Calculated properties

HSE predicts that Ni4NbWAl6 (C2/m) (keeping the Ti4NbWAl6 lattice) (remark: without LO-TO splitting) has an ω_max(Γ) of 344 cm^-1.
PET-OMat-S (machine-learned potential) predicts that SrMnRuP2 (I-4m2) (remark: not the ground state; without LO-TO splitting) has an ω_max(Γ) of 375 cm^-1.
MACE-MPA-0 (machine-learned potential) predicts that LiRuO3 (P21/m) (remark: doubtful: it relaxed to a cell whose proportions differ from the given one's by over 8%) has a heat of formation of -1.36 eV atom⁻¹.
r²SCAN gives Al3B2P5 (R3m) a lattice parameter a of 3.607 Å, a c-axis length of 45.28 Å, a mass density of 2.514 g/cm3 and an avg. NN distance r_NN of 2.138 Å.
vdW-DF3-opt2 predicts that Ta2W3C2N3 (P3m1) has a N(E) within ~0.2 eV of E_F of 0.218 states/eV per atom.
r²SCAN predicts that Tl2Se (P-3m1) (keeping the In2Se lattice) (remark: doubtful) has an average v_F of 8.225 10⁵ m/s.
HSE gives HfPdCuIn (Imm2) an atomic volume of 17.0 Å3/atom.
r²SCAN predicts that Cs5CuO2Te (P4/mmm) (at 0.5 GPa) has a lowest zone-center optical phonon frequency (negative if imaginary) of 34.95 cm^-1.
HSE predicts that HfHgS2 (P3m1) has a theoretical E_gap of 0.44 eV.
r²SCAN predicts that LiFeCl4 (I-4) has a lowest zone-center optical phonon frequency (negative if imaginary) of 58.56 cm^-1.
r2SCAN+D3(BJ) predicts that cinnabar (HgS) (P3221) ((10-10)-plane biaxial strain: -4.5%, cell clamped out of plane) (remark: doubtful: two programs disagree under rev-vdW-DF2) has a longest Hg–X distance (X = first-shell neighbor) of 2.408 Å.
evGW@r2SCAN predicts that RbLaSe2 (P-3m1) has a theoretical E_gap of 4.14 eV.